Computed values

PET-OMAD-S (machine-learned potential) run on NbTa3AsN3 in Cm, No. 8 finished: volume = 12.3 Å^3/atom